Simulation summary

bare Mo(110), reaction F* + BF2* → BF3 (ligand's removal by a reducing agent's fragment; following BF3 → BF2* + F*; the grafted B is bonded to two Mo of the surface), 1.12 nm² cell
functional: rev-vdW-DF2//r²SCAN+rVV10
remark: not checked against measurements; a higher saddle may lie on the way
Ea,overall incl. desorption (largest energy increase from any state to a later one): 0.64 eV

gaseous RuMeF, name: fluoro(methyl)ruthenium
functional: ωB97M-V//ωB97X-D3(BJ)
triplet energy relative to the quintet (without ZPE): 0.28 eV

one Ru adatom at the triangular-microfaceted B step of the Co(0001) surface
functional: r²SCAN+rVV10
remark: this method missed its lab check on barriers
upper-terrace surface diffusion activation energy, hop mechanism: 0.042 eV
migration barrier along the step bottom, by hopping: 0.352 eV
downhill hopping barrier across the step, from the upper edge: 1.303 eV
ESB for a descending hop (descent transition state relative to terrace transition state): 1.109 eV
Ehrlich-Schwoebel (ES) barrier, exchange mechanism, as descent saddle minus terrace saddle: -0.198 eV

CH2OH* dissociation to CH2* and OH* on the mixed Ni/Si termination of NiSi(010) (b < a < c setting)
functional: r²SCAN+rVV10//rev-vdW-DF2
remark: the same calculation in rev-vdW-DF2 missed its lab check
ETS − EIS, with the adsorbed reactant as initial state: 0.50 eV

amorphous 2:1:1 indium-gallium-zinc oxide, In atom (bonded to 5 O; to 6 O without the defect; 2.47 Å from the defect) at an O vacancy (charge +2; the missing O was bonded to 2 In and 2 Zn; nearest metals Zn at 2.2 Å, Zn at 2.4 Å, In at 2.5 Å, In at 2.7 Å and Ga at 2.9 Å)
functional: LAK on r²SCAN geometries
remark: such values missed their lab check, which had only other elements; a learned potential made the glass; includes a lasting rearrangement of the glass
¹¹⁵In NMR quadrupolar coupling parameter C_Q: 321 MHz

gas-phase reaction ZrCp(NMe2)3 + HF → ZrCpF(NMe2)2 + HNMe2
functional: ωB97M(2)//PBE0-D3(BJ)
remark: not checked against measurements; the reactants first form a complex; the barrier from the reactants' complex may be much higher
ΔH‡ (298 K), one step, relative to separated reactants: -52.9 kJ mol⁻¹

orthorhombic CaNiIn4 (#63), relaxed using the r2SCAN functional, a the shortest axis and b the longest
functional: DFT-PBEsol
ρ₀λ product along a (constant mean free path approximation): 12.4 ×10⁻¹⁶ Ω m²
ρλ along the b axis at constant λ: 20.5 ×10⁻¹⁶ Ω m²
c-axis ρ₀λ figure of merit in the constant-mean-free-path approximation: 16.4 ×10⁻¹⁶ Ω m²
ρλ product (constant mean free path, from the direction-averaged conductivity): 15.7 ×10⁻¹⁶ Ω m²

SiMe3(NMe2) adsorbed on amorphous InGaZnO4 with 6.9 OH per nm², coverage 0.86 × 10¹⁴ cm⁻², molecular state
functional: rev-vdW-DF2//r²SCAN+rVV10
remark: not checked against measurements; one small patch, and a learned potential made the glass; the surface is metastable, as it has a lower form
adsorbate binding energy Eb (more negative = stronger binding): -0.88 eV

SiCl4 on TiN(111) terminated by a complete O layer in the following N positions, with H on one third of the O, coverage 1.08 × 10¹⁴ cm⁻², molecular state
functional: RPA@PBEsol//r²SCAN+rVV10
remark: not checked against measurements; an idealized termination
adsorbate binding energy Eb (more negative = stronger binding): -0.44 eV

silicon (100) surface, 2×1 dimer reconstruction, with one hydrogen atom on each dimer atom, reaction [C4H9O3P]H* + Hf(NMe2)4 → [C4H9O3P]Hf(NMe2)3* + HNMe2 (Hf(NMe2)4 = tetrakis(dimethylamido)hafnium) at a full inhibitor layer of butylphosphonic acid (bound by BuPO3H2 + H* → PC4H10O3* + H2; 5.1 per nm²), supercell area of 1.18 nm²
functional: rev-vdW-DF2//r²SCAN+rVV10
remark: not checked against measurements; from a constrained structure, not a true saddle
apparent activation energy relative to the separated reactants: 3.91 eV
barrier height measured from the adsorbed state: 4.53 eV

amorphous In-Ga-Zn oxide (In:Ga:Zn = 1:1:2), O atom (bonded to 2 Ga and 1 Zn; 2.63 Å from the defect) at interstitial H (charge +1; as a hydroxyl; nearest metals Zn at 2.3 Å, In at 2.6 Å, In at 2.8 Å, Ga at 2.8 Å and Zn at 3.3 Å)
functional: DFT-r2SCAN
remark: not checked against measurements; a learned potential made the glass; without the cell's charged background, about 0.2 eV higher per unit of positive charge; with the core hole its sign may differ
initial-state contribution to the O 1s binding energy shift from the average over O atoms in the defect-free film: 0.51 eV
initial-state O 1s core-level binding energy shift relative to the same atom in the defect-free structure: 0.13 eV

Gd/Ta co-substituted Pca2₁ Hf0.5Zr0.5O2 (Gd on 6.25% of cation sites, Ta on 6.25% of cation sites), zero external stress, one special quasi-random Hf14Zr14Gd2Ta2O64 cell, domain-wall-free switching with interchange of the spacer and polar layers
functional: DFT-PBEsol
remark: the same calculation in r2SCAN+rVV10 missed its lab check; another path to the same state is lower; real films switch at far lower fields
forward intrinsic coercive field (maximum-slope estimate from the switching path): 13.5 MV/cm
intrinsic coercive field from the maximum slope of the switching path, backward: 14.0 MV/cm